Calculated properties

Crystal & Space group & Case & Functional & Remark & Quadrupole coupling eQVzz/h of ⁶⁹Ga [MHz] & Net spin on the atom (in its Voronoi cell) [electrons] \\
\hline
wurtzite GaN & - & Mn–F complex (Mn_Ga–F_i), charge -1, spin 2, about Cs symmetry, nucleus: Ga with 4 N at 1.94 to 1.95 Å, 3.19 Å from the atom with the most spin, mean of 2 alike & r2SCAN on HSE06 geometries & - & 2.22 & 0.010 \\
β-Ga2O3 & C2/m & Se on O's site, charge +1, spin 1/2, on the O site with 3 Ga at a mean 1.91 Å, about C1 symmetry, nucleus: Ga with 3 O at 1.81 to 1.83 Å and 1 Se at 2.32 Å, 2.32 Å from the atom with the most spin & PBEsol on HSE06 geometries & this charge is never the stable one & 34.2 & 0.002 \\